{"compound": "bond scission of adsorbed BBr2 that gives BBr* and Br* on tungsten (110)", "method": "RPBE//rev-vdW-DF2", "intrinsic activation energy of the surface step, from the adsorbed reactant [eV]": 0.01}
{"compound": "the reaction SiH2Cl2* → SiH2Cl* + Cl* on Si-terminated CoSi2(111) precovered with 9.0 Cl per nm²", "system": "1.12 nm² cell", "method": "r2SCAN+rVV10//rev-vdW-DF2", "remark": "the same calculation in rev-vdW-DF2 missed its lab check on clean surfaces' barriers; the surface itself rearranges; the barrier may be too high, as the path starts above the reactants' lowest state; may include a further rebuilding of the surface", "intrinsic activation energy of the surface step, from the adsorbed reactant [eV]": 3.30}
{"compound": "Mg diffusion along the Σ19 (331)[1-10] symmetric tilt grain boundary in fcc Al", "method": "r2SCAN", "remark": "this method missed its lab check", "migration energy of the substitutional magnesium–aluminum vacancy complex along [1-10] [eV]": 0.86, "migration energy of the substitutional magnesium–aluminum vacancy complex along [11-6] [eV]": 1.19}
{"compound": "unsupported 2-cation-layer HfO2 (110) slab cleaved from the tetragonal P42/nmc phase", "system": "indices referred to a 3.6 × 3.6 × 5.2 Å cell, in-plane lattice parameters optimized, as-cut areas used, clean surfaces", "method": "r2SCAN+rVV10", "remark": "this method missed its lab check; the film left that phase as it relaxed, and what it became depends on the search", "deviation of the cation interplanar spacing d_1,2 from its bulk value (planes indexed from the surface, averaged over the two film surfaces) [%]": -5.2}
{"compound": "Si40O40N18C10H14 model of amorphous SiOCN with 11 at.% hydrogen", "system": "reaction Si-C + H2S → Si-SH + H-C of one molecule with one Si-C bond, site picked for a low transition state and a low product: 1.98 Å bond, attacked Si coordinated by 2 O, 1 N and 1 C, leaving C coordinated by 2 H and 2 Si at 97°, 109°, 140° to the bond", "method": "r2SCAN+rVV10", "remark": "not checked against measurements; the glass is a bond-switching model; includes a lasting rearrangement of the glass", "relative energy ΔE of the reactant complex (free gas + empty glass = 0) [eV]": 0.15}
{"compound": "HfZrO4", "space_group": "Pc", "system": "Al on Hf's site next to W on Hf's site, polar orthorhombic phase, Hf and Zr in alternate (001) planes, charge -2, spin 3/2, about C1 symmetry", "method": "DD-PBE0 on HSE06 geometries", "summed spin population Σρ(Al) [electrons]": 0.00, "summed spin population Σρ(Hf) [electrons]": 0.04, "summed spin population Σρ(O) [electrons]": 0.64, "summed spin population Σρ(W) [electrons]": 2.19, "summed spin population Σρ(Zr) [electrons]": 0.14}
{"compound": "H-terminated Si(111) (apart from the reaction site)", "system": "band of the Si-Si stretch of SiH3 bonded to Si (mixed with the Si-Si stretch of SiH2 bonded to two Si; motion of the slab's own bonds; one mode per cell) at the reacting site after the step Si2H6(g) → Si2H5* + H* (at two neighbouring top atoms (bare Si and bare Si)), 1.2 nm² supercell", "method": "r2SCAN+rVV10", "remark": "not checked against measurements; the product may have lower forms; less sure, as it couples to atoms that were held", "integrated IR absorption intensity per cell, polarised along the surface normal [km/mol]": 0.6}
{"compound": "Ni adatom on Mo(100)", "method": "PBEsol", "d_min(adatom–Mo) at the saddle point of the lowest-energy hopping path [Å]": 2.33, "saddle-point height over the outermost atom of the clean surface, lowest-energy hopping path [Å]": 0.81, "atoms-in-molecules (AIM) charge at the saddle point of the minimum-barrier hop [e]": -0.47, "unsigned Hirshfeld spin moment of the adatom in the transition state for the easiest hop [μ_B]": 0.00}